{"compound": "Na2ZnSiSe4", "space_group": "I-4", "system": "at 6 GPa", "method": "MS2", "mh* (harmonic average over directions) [m₀]": 0.520}
{"compound": "tetragonal Cu2HgS4Ti", "space_group": "I-42m", "system": "[100] axis strained uniaxially by +1.5%", "method": "WC", "remark": "doubtful", "mh* (harmonic average over directions) [m₀]": 0.597}
{"compound": "Ag3AsO3", "space_group": "R3c", "system": "-0.75% biaxial strain in the (0001) plane", "method": "DFT (r2SCAN)", "mh* (harmonic average over directions) [m₀]": 1.092, "strain energy per atom [meV per atom]": 0.542, "mean biaxial stress (tension positive) [GPa]": -0.682}
{"compound": "orthorhombic Na2PtS2", "space_group": "Immm", "system": "[010] axis strained uniaxially by -1.6%", "method": "optPBE-vdW", "mh* (harmonic average over directions) [m₀]": 1.203, "strain energy per atom [meV per atom]": 1.384, "axial stress under uniaxial loading (tensile positive) [GPa]": -1.226}
{"compound": "C26H8Br2F14N2O4", "space_group": "P-1", "system": "at 1 GPa", "method": "r2SCAN+D3(BJ)", "remark": "doubtful", "mh* (harmonic average over directions) [m₀]": 4.796}
{"compound": "orthorhombic tridymite (SiO2)", "space_group": "C2221", "system": "+2% uniaxial strain along [100]", "method": "WC", "remark": "doubtful", "mh* (harmonic average over directions) [m₀]": 2.496}
{"compound": "HfZrSeO5", "space_group": "Pm", "system": "-1% uniaxial strain along [010]", "method": "HSE06+D3", "remark": "doubtful", "mh* (harmonic average over directions) [m₀]": 0.613}
{"compound": "MgPb4SSe4", "space_group": "I4/m", "method": "DFT-PBEsol", "mh* (harmonic average over directions) [m₀]": 0.176}
{"compound": "monoclinic Li2MgS2SiTe2", "space_group": "C2", "method": "WC", "mh* (harmonic average over directions) [m₀]": 1.442}
{"compound": "orthorhombic HIMnO", "space_group": "Pmc21", "system": "(010) in-plane biaxial strain of -3%", "method": "DFT-PBEsol", "mh* (harmonic average over directions) [m₀]": 0.500, "maximum local spin moment [μB]": 4.346, "strain energy per atom [meV per atom]": 7.902, "mean biaxial stress (tension positive) [GPa]": -2.660}
{"compound": "orthorhombic Ir2Sb2VY", "space_group": "Pmn21", "method": "DFT (r2SCAN)", "remark": "doubtful", "mh* (harmonic average over directions) [m₀]": 0.735}
{"compound": "orthorhombic GeN4SnZn2", "space_group": "Pmn21", "system": "(010) in-plane biaxial strain of +2.25%", "method": "DFT (r2SCAN)", "mh* (harmonic average over directions) [m₀]": 0.345, "strain energy per atom [meV per atom]": 12.21, "mean biaxial stress (tension positive) [GPa]": 7.047}
{"compound": "LiCdInSe3", "space_group": "Cm", "method": "TASK", "remark": "doubtful", "mh* (harmonic average over directions) [m₀]": 0.605}
{"compound": "skippenite (Bi2Se2Te)", "space_group": "R-3m", "system": "+1.2% uniaxial strain along [0001]", "method": "r2SCAN+D3(BJ)", "mh* (harmonic average over directions) [m₀]": 0.364, "median of the energy distribution of optical transitions [eV]": 2.526, "strain energy per atom [meV per atom]": 0.333, "axial stress under uniaxial loading (tensile positive) [GPa]": 0.320}
{"compound": "trigonal Ba6P5Sb", "space_group": "P31m", "method": "DFT-PBEsol", "remark": "doubtful: two programs disagree under PBEsol", "mh* (harmonic average over directions) [m₀]": 0.550}
{"compound": "tetragonal Al4InNSb4", "space_group": "I-4", "system": "under 1 GPa pressure", "method": "BLYP+D3", "remark": "doubtful: the gap is so narrow that the bands may be inverted", "mh* (harmonic average over directions) [m₀]": 0.601}
{"compound": "tetragonal thiourea", "space_group": "P-421m", "method": "rMGGAC", "remark": "doubtful", "mh* (harmonic average over directions) [m₀]": 2.422}
{"compound": "triclinic C20H20S2", "space_group": "P-1", "system": "under 1 GPa pressure", "method": "rVV10", "remark": "doubtful", "mh* (harmonic average over directions) [m₀]": 2.321}
{"compound": "tetragonal HgS4SnZn2", "space_group": "I-42m", "method": "HLE17", "mh* (harmonic average over directions) [m₀]": 1.680}
{"compound": "rhombohedral calcium nitride chloride", "space_group": "R-3m", "method": "LDA (VWN)", "remark": "doubtful", "mh* (harmonic average over directions) [m₀]": 2.309}
{"compound": "monoclinic Mo4SSe6Te", "space_group": "Cm", "method": "TASK", "mh* (harmonic average over directions) [m₀]": 0.961}
{"compound": "monoclinic S4SnTe", "space_group": "P2/m", "method": "DFT (LDA)", "remark": "doubtful", "mh* (harmonic average over directions) [m₀]": 0.631}
{"compound": "Cu2InAlO4", "space_group": "P2/m", "system": "+1% biaxial strain in the (100) plane", "method": "PBEsol+U", "remark": "doubtful", "mh* (harmonic average over directions) [m₀]": 2.463}
{"compound": "tetragonal N2OZr2", "space_group": "I4/mmm", "system": "(100) in-plane biaxial strain of +3%", "method": "DFT (LDA)", "remark": "doubtful", "mh* (harmonic average over directions) [m₀]": 0.796}